DFT results

compound  symmetry  system  functional  mean distance to the nearest neighbour [Å]  shortest distance from Ba to its first shell of neighbours [Å]  longest distance from Ba to its first shell of neighbours [Å]
Ba$_{2}$ZrTiO$_{6}$  P4/mmm  (001) biaxial strain, ε$_{∥}$ = +1.5%, ε$_{⊥}$ = 0  GGA-PBE  2.224  2.944  2.952